rev-vdW-DF2 gives cubic silicon diarsenide a D(E) averaged from about 0.4 eV below to about 0.4 eV above EF of 0.204 states/eV per atom. LDA gives BaCaMg6La4 in I4/mmm a D(E) averaged from about 0.4 eV below to about 0.4 eV above EF of 1.021 states/eV per atom.